Calculations on a Pt-on-Hf substitution in ordered Hf0.5Zr0.5O2 (space group #7) (polar orthorhombic phase, Hf and Zr in alternate (001) planes, charge +1, spin 1/2, about C1 symmetry, nucleus: O with 2 Hf at 2.01 to 2.18 Å and 1 Zr at 2.16 Å, 2.76 Å from the atom with the most spin) with DD-PBE0 on HSE06 geometries yield an a_iso(¹⁷O) of -2.50 MHz, an A_dip(¹⁷O) (A∥ = A_iso + 2A_dip) of -2.88 MHz, a ¹⁷O quadrupolar coupling constant C_Q of 1.56 MHz and a ∫(ρ↑ − ρ↓) dV over the atom's Voronoi cell of 0.015 electrons.

Calculations on XeF2 on a-HfO2 with 6.7 F per nm² (coverage 0.84 per nm², reacted: split into Xe (unbound) and 2 × F (on Hf), 2 Xe-F bonds opened) with rev-vdW-DF2//r2SCAN+rVV10 (remark: not checked against measurements; one small patch, and a learned potential made the glass; the surface is metastable, as it has a lower form; other products may be lower) yield a reactive adsorption energy from the gas (negative if exothermic) of -2.03 eV.

Calculations on one additional Cl atom incorporated in an amorphous Ta4N matrix (in one cell, at the highest saddle of the easiest endless path, with nearby atoms Ta 2.47, Ta 2.47, Ta 2.49, Ta 2.51, Ta 2.62, Ta 2.98 Å away, without zero-point energy) with RPBE on rescaled r2SCAN geometries (remark: not checked against measurements; a most stable site has a host atom moved to another place, and a lower one may have been missed; for H in metallic glasses such barriers are mostly above the measured ones; a learned potential made the glass) yield an activation energy for diffusion of 2.26 eV.

Calculations on cleavage along a (10-10) plane doped with Cu at Ta sites in tantalum nitride (TaN) (space group #187) (WC-type structure, 2.95 Cu per nm² or 1 per 4 primitive cells of the plane, neutral cell, cut between atomic planes 1.70 Å apart, with N outermost on one side and Ta on the other) with r²SCAN (remark: not checked against measurements; r2SCAN probably overstates the clean faces' magnetism; the clean faces are a reconstruction, which may need heat to form) yield a segregation energy per Cu atom from the bulk to the relaxed fracture surface (negative for an embrittler) of -0.56 eV, a relative change in relaxed work of separation with respect to the pure crystal of -6.4 % and a relaxed W_sep (total for the two surfaces) of 3.90 J m⁻².